Compound	Space group	Method	Cell volume per atom [Å3/atom]
YAl3O6	R3	r2SCAN	10